{"compound": "As₂Se₃", "space_group": "C2/m, monoclinic", "system": "Re incorporated on the As sublattice, 4i site, CN = 6 (Se), mean d = 2.68 Å", "method": "r2SCAN+rVV10", "remark": "this charge state isn't settled", "net atomic charge of Re from Bader analysis, defect charge state +4 [e]": 1.09, "net atomic charge of Re from Bader analysis, defect charge state -2 [e]": 0.73}